Simulation summary

rhombohedral Mg2Mn2S3Se (R3m) was studied in LDA+U (remark: not the ground state), where its magnetic moment per atom equals 1.2 Bohr magnetons per atom.

Within PET-OMat-S (machine-learned potential), orthorhombic Mg-Ru-Ga compound MgRuGa (Pmmm) is found to have a lowest ω_opt(Γ) (< 0 if imaginary) of 143.3 cm-1.

orthorhombic potassium thallium sulfide KTlS3 (Cmc21) was studied in r²SCAN, where its d_max from K to its first coordination shell equals 3.623 Å.

Within SevenNet-0 (machine-learned potential), rhombohedral CdSiF6 (R-3) is found to have an E_form of -2.8 eV/atom.

monoclinic Ba3SrGe2Te8 (Pm) was studied in PET-OMat-S (machine-learned potential), where its lowest ω_opt(Γ) (< 0 if imaginary) equals -32.70 cm-1.

Within HSE06, tetragonal ZrSi3C4 (P-4m2) (in the unit cell of TiSi3C4) is found to have a calculated VBM–CBM gap of 1.2 eV.

Within vdW-DF2, tetragonal cesium rubidium lithium sulfide CsRbLi2S2 (P4mm) is found to have an E_form of -1.4 eV/atom.

orthorhombic Hg4ZnSe2Te3 (Imm2) was studied in LDA, where its V/N equals 30 A^3/atom.

orthorhombic tungsten niobium vanadium telluride W2NbVTe8 (Imm2) was studied in r²SCAN+rVV10, where its average distance between Nb and its 6 nearest neighbours equals 2.777 Å.

hexagonal Mo-Ru-Ni compound Mo3Ru2Ni (P-6m2) was studied in PBEsol+SOC, where its density of states N(E) averaged over approximately E_F ± 0.2 eV equals 0.870 states/eV per atom.

Within PBEsol, trigonal ordered Sn0.5Ge1.5C (P3m1) ((0001) plane strained biaxially by -0.8%) is found to have a V/N of 17 A^3/atom.

Within PBEsol, cubic germanium monoxide (P213) is found to have a V/N of 14 A^3/atom.